Calculated properties

crystal & space group & system & theory & remark & result & lab value \\
\hline
Ga2PSb & P-4m2 & on the lattice of In2PSb & SevenNet-l3i5 (machine-learned potential) & - & bulk modulus 10 GPa & - \\
orthorhombic GaBNSb & Pmm2 & pressurized to 1.5 GPa & rev-vdW-DF2 & - & longest distance from Sb to its first shell of neighbours 2.681 Å; change in volume -4.470 % & - \\
cubic Nb2Cd3Bi4 intermetallic & P-43m & - & MACE-MPA-0 (machine-learned potential) & - & lowest optical phonon at the zone centre (negative if imaginary) -30.36 cm⁻¹ & - \\
rhombohedral platinum bismuth antimonide Pt4Bi7Sb & R3 & - & GGA-PBEsol & - & lattice constant a 9.393 Å; lattice constant c 11.76 Å; density 13.12 g/cm³; mean distance to the nearest neighbour 2.740 Å; shortest distance from Sb to its first shell of neighbours 2.682 Å; longest distance from Sb to its first shell of neighbours 2.981 Å & - \\
gallium(III) arsenide & - & - & PBE0 & - & calculated band gap 1.45 eV & band gap = 1.43 eV (sphalerite, at Γ) \\
orthorhombic titanium orthosilicate & Cmmm & -0.8% isotropic strain within the (010) plane & rigid-ion Morse (force field) & - & volume 9.3 Å³ per atom & - \\
rhombohedral niobium disulphide & R-3m & - & optB88-vdW & - & density of states within about 0.2 eV of the Fermi level 0.637 states/eV per atom; mean Fermi velocity 4.105 10⁵ m/s; Drude plasma energy (mean over directions) 4.203 eV; Drude plasma energy (in the basal plane) 5.058 eV; Drude plasma energy (along c) 1.348 eV; resistivity times mean free path, ρλ (mean over directions) 13.26 10⁻¹⁶ Ω m² & - \\
Cu2CdSnO4 & P-3m1 & +0.8% biaxial strain in the (11-20) plane & r²SCAN & doubtful: the average over energy may be far from the value at the Fermi level itself, and can even change the other way & density of states within about 0.2 eV of the Fermi level 0.560 states/eV per atom & - \\
Ba2ZrTiO6 & Fm-3m & -3.6% uniaxial strain along [001] & SevenNet-0+D3(BJ) (machine-learned potential) & - & volume 13.7 Å³ per atom & - \\
hexagonal In2MgGeO6 & P-6m2 & pressurized to 4 GPa & DFT-LDA & - & change in volume -2.203 % & - \\
Sn2HF & P-4m2 & at 6 GPa & DFT-LDA & - & volume 16.1 Å³ per atom & - \\
monoclinic MgGeO2 & Cm & pressurized to 2 GPa & DFT-LDA & - & volume 11.2 Å³ per atom & - \\